BiScO3 in R3c; LDA+SOC (remark: doubtful); hole mass (harmonic mean over directions): 1.999 m_e
Al8CoNi7 in Pmmm, +0.5% biaxial strain in the (001) plane; PBE; volume: 12.1 Å³/atom